Calculated properties

Q: What does HSE06 on r2SCAN geometries give for an O atom (bonded to 2 In and 1 Ga; 3.71 Å from the defect) at interstitial H (charge +1; as a hydroxyl; nearest metals Zn at 2.4 Å, In at 2.7 Å, Zn at 2.9 Å, Ga at 3.0 Å and Zn at 3.0 Å) in amorphous InGaZnO4 (cooled at 3 K/ps) (remark: such values missed their lab check; a learned potential made the glass; includes a lasting rearrangement of the glass)?
A: The quadrupole coupling C_Q of ¹⁷O is 5.31 MHz.

Task: estimate the r2SCAN+rVV10 result for the reaction O-SiH2(NHtBu)* + H2O + H2O → O-SiH2(OH)* + tBuNH2 + H2O (co-reactant's ligand exchange; following O-H* + SiH2(NHtBu)2 → O-SiH2(NHtBu)* + tBuNH2; the grafted Si is bonded to one O of the surface) on silanol-terminated SiO2(101) in the α-cristobalite structure, α_OH = 4.9 OH/nm² (single silanols only) (surface supercell of 1.63 nm²).
Answer: zero-point correction to the activation barrier (from the adsorbed state) 0.02 eV, zero-point correction to the transition-state energy (relative to the separated reactants) 0.24 eV, zero-point correction to the co-adsorption energy of both molecules before reaction 0.21 eV and zero-point correction to the reaction energy (from the separated reactants to the separated products) 0.12 eV